DFT results

HSE06 with spin–orbit coupling run on cubic strontium hexafluorotitanate [Fm-3m], conduction electrons (remark: The electrons are so heavy that they may hop rather than move in bands, which the calculation assumes) finished: Seebeck coefficient α for a doping density of 1e+18/cm³ at 600 K = -865 μV K⁻¹, Seebeck coefficient α for a doping density of 1e+19/cm³ at 600 K = -667 μV K⁻¹, Seebeck coefficient α for a doping density of 1e+20/cm³ at 600 K = -468 μV K⁻¹, Seebeck coefficient α for a doping density of 1e+21/cm³ at 600 K = -268 μV K⁻¹
HSE06 with spin–orbit coupling run on orthorhombic SrGa2Te4 [Cccm], conduction electrons finished: Seebeck coefficient α for a doping density of 1e+18/cm³ at 600 K = -398 μV K⁻¹, Seebeck coefficient α for a doping density of 1e+19/cm³ at 600 K = -208 μV K⁻¹, Seebeck coefficient α for a doping density of 1e+20/cm³ at 600 K = -68 μV K⁻¹
r2SCAN with spin–orbit coupling run on hexagonal ZnMoN2 [P63mc], holes (remark: The undoped crystal's own electrons and holes change the coefficient by 10 μV/K or more up to 10¹⁹ per cm³ at 300 K, up to 10²⁰ at 600 K and up to 10²⁰ at 900 K, and the second set's often at heavier doping and lower temperature too. Those values, of which some even have their sign reversed, hang on the gap, and on giving electrons and holes the same relaxation time. r2SCAN usually makes a gap too narrow. HSE06 gives these bands a gap of 0.53 eV) finished: Seebeck coefficient α for a doping density of 1e+18/cm³ at 600 K = -93 μV K⁻¹, Seebeck coefficient α for a doping density of 1e+19/cm³ at 600 K = -60 μV K⁻¹, Seebeck coefficient α for a doping density of 1e+20/cm³ at 600 K = 108 μV K⁻¹
r2SCAN with spin–orbit coupling run on tetragonal CdSb2 [I4122], conduction electrons (remark: The undoped crystal's own electrons and holes change the coefficient by 10 μV/K or more up to 10¹⁸ per cm³ at 300 K, up to 10¹⁹ at 600 K and up to 10¹⁹ at 900 K, and the second set's often at heavier doping and lower temperature too. Those values hang on the gap, and on giving electrons and holes the same relaxation time. r2SCAN usually makes a gap too narrow. HSE06 gives these bands a gap of 0.34 eV) finished: Seebeck coefficient α for a doping density of 1e+18/cm³ at 600 K = -96 μV K⁻¹, Seebeck coefficient α for a doping density of 1e+19/cm³ at 600 K = -162 μV K⁻¹, Seebeck coefficient α for a doping density of 1e+20/cm³ at 600 K = -75 μV K⁻¹